Calculated properties

Calculations on the F interstitial adjacent to a Si-on-C antisite in 4H-SiC (4H polytype, charge 0, spin 1/2, on the hexagonal site of C, about Cs symmetry, nucleus: Si with 1 F at 1.90 Å and 4 Si at 2.18 to 2.24 Å, part of the defect and with the most spin) with DD-PBE0 on HSE06 geometries (remark: this charge is never the stable one) yield a Voronoi spin population of the atom of 0.227 electrons. With DD-PBE0 on HSE06 geometries, we obtain for W substituting for Hf adjacent to S substituting for O in monoclinic HfO2 in P21/c, #14 (charge -1, spin 3/2, on the O site with 3 Hf at a mean 2.08 Å, about C1 symmetry, nucleus: Hf with 7 O at 1.99 to 2.28 Å, 3.84 Å from the atom with the most spin) a Voronoi spin population of the atom of 0.028 electrons.